## rutile-type RuO₂, (110) biaxial strain, ε = +1%
WC results
D(E) averaged from about 0.2 eV below to about 0.2 eV above E_F: 0.594 states/eV per atom

## Fe₄CoGa₅ [P4/mmm, No. 123]
PBEsol results
D(E) averaged from about 0.2 eV below to about 0.2 eV above E_F: 0.972 states/eV per atom
spin polarisation in the vicinity of the Fermi level: -66.42 %
maximum local spin moment: 0.770 μB
magnetocrystalline anisotropy energy (positive for an easy axis): -0.006 meV per atom
volumetric magnetocrystalline anisotropy K_mc (positive for easy axis, negative for easy plane): -0.089 MJ/m³
m_L (most magnetic element): 0.034 μB

## RuNi₂Pt₂Pd [P4/mmm, No. 123], (001) biaxial strain, ε = -1%
PBEsol results
D(E) averaged from about 0.2 eV below to about 0.2 eV above E_F: 1.513 states/eV per atom
spin polarisation in the vicinity of the Fermi level: -36.30 %
maximum local spin moment: 0.552 μB
elastic strain energy: 2.823 meV per atom
average in-plane stress (σ_xx + σ_yy)/2 (tensile > 0): -3.579 GPa

## Y₂AuMg [Fm-3m, No. 225], (111) biaxial strain, ε = +2%
r2SCAN results
D(E) averaged from about 0.2 eV below to about 0.2 eV above E_F: 0.697 states/eV per atom
average v_F: 4.200 10⁵ m/s
elastic strain energy: 7.752 meV per atom
average in-plane stress (σ_xx + σ_yy)/2 (tensile > 0): 2.451 GPa

## VPt₇ [Fm-3m, No. 225], at 8 GPa
LDA results
D(E) averaged from about 0.2 eV below to about 0.2 eV above E_F: 1.399 states/eV per atom
spin polarisation in the vicinity of the Fermi level: 27.04 %
maximum local spin moment: 1.028 μB

## MoPd₄Ag [Pmmm, No. 47], +2.4% biaxial strain parallel to (010), zero out-of-plane strain
r2SCAN results
D(E) averaged from about 0.2 eV below to about 0.2 eV above E_F: 0.566 states/eV per atom
elastic strain energy: 19.87 meV per atom
average in-plane stress (σ_xx + σ_yy)/2 (tensile > 0): 8.134 GPa

## Mn₂Zr₂CSn₂ [I4/mmm, No. 139]
MS0 results
D(E) averaged from about 0.2 eV below to about 0.2 eV above E_F: 0.419 states/eV per atom
spin polarisation in the vicinity of the Fermi level: -8.66 %
maximum local spin moment: 3.223 μB

## NaFeP [P4/nmm]
PBEsol results
D(E) averaged from about 0.2 eV below to about 0.2 eV above E_F: 0.419 states/eV per atom
G_VRH: 42.54 GPa
Hill-averaged Young's modulus: 102.1 GPa
elastic stiffness coefficient c11: 160.2 GPa
elastic stiffness coefficient c12: 54.75 GPa
elastic stiffness coefficient c13: 29.40 GPa

## LaV₂Si₂C [P4/mmm, No. 123]
LDA results
D(E) averaged from about 0.2 eV below to about 0.2 eV above E_F: 0.623 states/eV per atom

## PdAg₂Se [Cmcm, No. 63]
SCAN results
D(E) averaged from about 0.2 eV below to about 0.2 eV above E_F: 0.123 states/eV per atom

## MoNi₇ [Fm-3m, No. 225], (001) biaxial strain, ε = -4.5%
PBEsol results
remark: doubtful: the average over energy may be far from the value at the Fermi level itself, and can even change the other way
D(E) averaged from about 0.2 eV below to about 0.2 eV above E_F: 1.256 states/eV per atom

## Mo₄Cu₃ [Fmmm, No. 69]
PBEsol results
D(E) averaged from about 0.2 eV below to about 0.2 eV above E_F: 0.620 states/eV per atom

## In₄Sb [P-3m1, No. 164], lattice parameters set to In₄Bi values
r2SCAN results
D(E) averaged from about 0.2 eV below to about 0.2 eV above E_F: 0.422 states/eV per atom

## TiSnTaS6 [R3], +0.8% biaxial strain in the (0001) plane
HSE06+D3(BJ) results
D(E) averaged from about 0.2 eV below to about 0.2 eV above E_F: 0.150 states/eV per atom
elastic strain energy: 1.356 meV per atom
average in-plane stress (σ_xx + σ_yy)/2 (tensile > 0): 1.314 GPa

## 211 MAX phase V₂AlC, (10-10) biaxial strain, ε = +2.25%
AM05 results
D(E) averaged from about 0.2 eV below to about 0.2 eV above E_F: 0.583 states/eV per atom

## ordered In₀.₅Ga₀.₅Sb [P4/mmm, No. 123]
SCAN results
D(E) averaged from about 0.2 eV below to about 0.2 eV above E_F: 0.548 states/eV per atom
average v_F: 9.317 10⁵ m/s